Calculated properties

F adatom on freestanding monolayer β-antimonene / hybrid DFT (HSE06) (remark: such sites, shapes and spins missed their lab check) / height of the F atom above the sheet's outer atomic plane (charge 0) 1.50 Å / Bader charge of the F atom (charge 0) -0.77 e / net spin moment (charge -1) 0.0 μB / distance from the F atom to its nearest neighbour, Sb (charge -1) 2.48 Å / height of the F atom above the sheet's outer atomic plane (charge -1) 1.08 Å / Bader charge of the F atom (charge -1) -0.84 e
F_ad on free-standing ML 2H-MoS2 / hybrid DFT (HSE06) (remark: such sites, shapes and spins missed their lab check) / height of the F atom above the sheet's outer atomic plane (charge 0) 1.65 Å / Bader charge of the F atom (charge 0) -0.56 e / net spin moment (charge -1) 0.0 μB / distance from the F atom to its nearest neighbour, S (charge -1) 2.46 Å / height of the F atom above the sheet's outer atomic plane (charge -1) 1.69 Å / Bader charge of the F atom (charge -1) -0.75 e